Simulation summary

compound; system; method; remark; stable charge state at the CBM of 4H-SiC [e]
C_i near the SiO2/4H-SiC interface, polar (0001) and (000-1) faces; 2.1 Å into the amorphous SiO2 from interface 1, the Si face, (0001), of 4H-SiC against SiO2, bonded to 1 O at charge +2, bonded to 1 H + 1 O + 1 Si at charge -1; HSE; "one site in one model; shallow levels aren't counted; its rebonding leaves an atom further out short of a bond; the defect moves or rebonds away from this site; its depth differs with its charge"; 0.00